Computed values

Within r2SCAN, CaZnHf$_2$N$_4$ [P2/m] is found to have a calculated direct band gap of 1.42 eV.

Y$_4$Zr$_4$O$_5$N$_4$I$_6$ [Immm] was studied in HSE06, where its calculated direct band gap equals 2.53 eV and its calculated band gap including spin-orbit coupling equals 2.27 eV.

Within r²SCAN+rVV10, Zn$_2$AuSbO$_6$ [P2$_1$/c] is found to have a calculated direct band gap of 2.25 eV.

Rb$_2$KZrSeClF$_4$ [I4mm] was studied in HSE06, where its calculated direct band gap equals 4.83 eV and its calculated band gap including spin-orbit coupling equals 4.70 eV.